1. bare TiN(100), TiBr4 adsorbed, 1.16 nm² cell, gas at 10 Pa: transition-state theory on r²SCAN+rVV10 (remark: not checked against measurements) common logarithm of the fraction of sites occupied by the intact molecule at equilibrium at 250 °C, disregarding reactions 0.0
2. amorphous HfO2 surface bearing 6.7 OH groups per nm², reaction O-H* + HfCpCl3 → O-HfCl3* + CpH (HfCpCl3 = trichloro(cyclopentadienyl)hafnium) at a full inhibitor layer of aniline (bound by aniline + OH* → C6H6N* + H2O; 4.2 per nm²), less one molecule per cell,, 1.19 nm² cell: r²SCAN+rVV10 (remark: one patch of a glass that a learned potential made) transition-state Bader charge of the reacting O atom -1.27 e, transition-state Bader charge of the reacting H atom 0.41 e, transition-state Bader charge of the reacting Hf atom 2.53 e, transition-state Bader charge of the reacting C atom -0.19 e